First-principles data

PBEsol predicts that the (010) face of Pt3Ni2Al in Cmmm (thickness t = 5.8 Å) has a vacuum work function of 5.3 eV.

HSE06 gives the (110) face of Cu4As in I4/m (thickness t = 8.2 Å) a vacuum work function of 5.3 eV.

HSE06 gives the (111) face of Ni8N in Fm-3m (thickness t = 12.3 Å) (remark: doubtful: the cells may be in different spin or electronic states, so their differences needn't come from the stated change) a vacuum work function of 4.4 eV.

PBEsol gives the (100) face of Au3In5Sb in Imm2 (thickness t = 9.3 Å) a vacuum work function of 4.4 eV.

PBEsol predicts that the (001) face of AgIn4 in I4/m (thickness t = 4.9 Å) (remark: doubtful) has a vacuum work function of 4.2 eV.

HSE06 predicts that a slab cut parallel to the (0001) plane of TiZn3 (thickness ≈ 8 Å, Cd substituted for the outermost Zn) (remark: doubtful) has a vacuum work function of 4.1 eV.

HSE06 predicts that a (100) film of CaPd4In2 (about 8 Å thick (on the ordered crystal's own axes), with Pb for the outermost In) has a vacuum work function of 4.2 eV.

PBEsol predicts that the (110) surface of MnAu4Ag in P4/mmm (9.5 Å film) (remark: not the ground state) has a vacuum work function of 5.0 eV.

HSE06 predicts that the (010) face of Sr2AgAl in P21/m (thickness t = 7.0 Å) has a vacuum work function of 2.8 eV.

HSE03 predicts that a slab cut parallel to the (0001) plane of Cr3N2 (around 7 Å in thickness) has a vacuum work function of 5.7 eV.

r2SCAN gives the (10-10) face of Ru3Co2 in P-3m1 (thickness t = 9.1 Å) (remark: doubtful) a vacuum work function of 4.7 eV.

MS1 predicts that the (100) surface of VRh2Pt in Ama2 (4.3 Å film) has a vacuum work function of 5.2 eV.